Sc4SSe3Te2, tellurium-site arsenic in a sheet, 1 in 4; hybrid DFT (HSE06) (remark: doubtful: a missing or small moment may come from starting with too little spin, or none); calculated energy gap between occupied and unoccupied states: 0.000 eV; cell spin magnetic moment: 0.000 μ_B; largest atomic spin magnetic moment: 0.000 μ_B